4H-silicon carbide (P6₃mc), complex formed by interstitial O and a P-on-C substitution (Oᵢ–P_C), 4H polytype, charge 0, spin 1/2, on the quasi-cubic site of C, about C1 symmetry, nucleus: C with 4 Si at 1.86 to 1.90 Å, 5.4 Å from the atom with the most spin
functional: HSE06 hybrid DFT
remark: this charge is never the stable one; probably depends on the cell's size; sensitive to the k-mesh; rough, as it's sensitive to the k-mesh
¹³C hyperfine tensor eigenvalue with the smallest absolute value: 36.8 MHz
¹³C hyperfine principal value A2 (intermediate in magnitude): 37.3 MHz
largest-magnitude principal value of the ¹³C hyperfine tensor: 39.4 MHz
core-polarization contribution to the ¹³C isotropic hyperfine coupling constant: 0.39 MHz